Calculations on TiNb4Tc5 in P4/mmm with r2SCAN meta-GGA yield a width of hyperbolic range of 0.00 eV and a mean interband ε2 from 800 to 2500 nm of 21.

Calculations on hexagonal Ti3Nb3GeSi2 in P-62m with r2SCAN meta-GGA yield a width of hyperbolic range of 0.00 eV and a mean interband ε2 from 800 to 2500 nm of 38.

Calculations on hexagonal Ni6Zn2Ge in P-62m with r2SCAN meta-GGA yield a width of hyperbolic range of 0.00 eV and a mean interband ε2 from 800 to 2500 nm of 46.

Calculations on rhombohedral CaLa2N in R3m with r²SCAN+rVV10 yield a width of hyperbolic range of 0.00 eV and a mean interband ε2 from 800 to 2500 nm of 32.

Calculations on tetragonal CaY3Ru2 in P4/mmm with r2SCAN meta-GGA yield a width of hyperbolic range of 0.00 eV and a mean interband ε2 from 800 to 2500 nm of 29.

With r2SCAN meta-GGA, we obtain for orthorhombic TiMo15 in Cmmm a width of hyperbolic range of 0.00 eV and a mean interband ε2 from 800 to 2500 nm of 33.

With r2SCAN meta-GGA, we obtain for orthorhombic CaY5Rh6 in Immm a width of hyperbolic range of 0.00 eV and a mean interband ε2 from 800 to 2500 nm of 30.

Calculations on trigonal ZrAu6Al2 in P-3m1 with r2SCAN meta-GGA yield a width of hyperbolic range of 0.00 eV and a mean interband ε2 from 800 to 2500 nm of 40.

With r2SCAN meta-GGA, we obtain for tetragonal Nb2MoCu in P4/mmm a width of hyperbolic range of 0.00 eV and a mean interband ε2 from 800 to 2500 nm of 46.

Calculations on tetragonal V5W4Ru in P4/mmm with r2SCAN meta-GGA yield a width of hyperbolic range of 0.00 eV and a mean interband ε2 from 800 to 2500 nm of 44.

Calculations on monoclinic Ga3Al7 in C2/m with r2SCAN meta-GGA yield a width of hyperbolic range of 0.00 eV and a mean interband ε2 from 800 to 2500 nm of 57.

With r2SCAN meta-GGA, we obtain for AgAl in P21/m a width of hyperbolic range of 0.00 eV and a mean interband ε2 from 800 to 2500 nm of 43.

With r2SCAN meta-GGA, we obtain for tetragonal Zr2PdZn in I4/mmm a width of hyperbolic range of 0.00 eV and a mean interband ε2 from 800 to 2500 nm of 38.

With r2SCAN meta-GGA, we obtain for Mg4ZnTa3N8 in R-3m a width of hyperbolic range of 0.12 eV and a mean interband ε2 from 800 to 2500 nm of 0.97.

With r2SCAN meta-GGA, we obtain for tetragonal LaMg2PtIn in I4mm a width of hyperbolic range of 0.00 eV and a mean interband ε2 from 800 to 2500 nm of 34.

Calculations on PuNi3-type YIr3 with r2SCAN meta-GGA yield a width of hyperbolic range of 0.00 eV and a mean interband ε2 from 800 to 2500 nm of 60.